DFT results

With PBEsol, we obtain for CuAgGaAlO4 in No. 82 (remark: doubtful: the cell and its end members may not have kept one structure) an energy of mixing from Ag2GaAlO4 and Cu2GaAlO4 in the I-4 structure of 17.46 meV/atom.